Computed values

transition-state theory on r2SCAN+rVV10 predicts that the reaction Si-O + NH3 → Si-NH2 + H-O of one molecule with one Si-O bond in CaMgSi₂O₆ (amorphous) (at one 1.62 Å bond picked for a low transition state, with the attacked Si bonded to 4 O, and the leaving O to 1 Si, 2 Mg and 1 Ca at angles of 77°, 96° and 147° to the bond) (remark: not checked against measurements; a learned potential made the glass; other bonds change too; may be several orders of magnitude too high; the search is unsure in glasses with a metal; the highest of 3 saddles; rough, as the saddle's unstable mode wasn't resolved; the attacked bond doesn't fully break; no tunnelling or back reaction) has a log10 of the rate per bond in s⁻¹ (in equilibrium with the gas at 1 bar, 25 °C) of -14.0.

transition-state theory on r2SCAN+rVV10 predicts that the reaction La-O + H2 → La-H + H-O of one molecule with one La-O bond in LaAlO₃ (amorphous) (attack at La in 8-fold O coordination, breaking a typical 2.5 Å bond to O, which has 1 Al and 3 La nearest neighbors and bond angles of 92°, 98° and 104° with that bond) (remark: not checked against measurements; a learned potential made the glass; other bonds change too; the search is unsure in glasses with a metal; leaves out any barrier to the bond's final parting; includes a lasting rearrangement of the glass; no tunnelling or back reaction) has a log10 of the rate per bond in s⁻¹ (in equilibrium with the gas at 1 bar, 400 °C) of -7.6 and a log10 of the rate per bond in s⁻¹ (in equilibrium with the gas at 1 bar, 900 °C) of -1.5.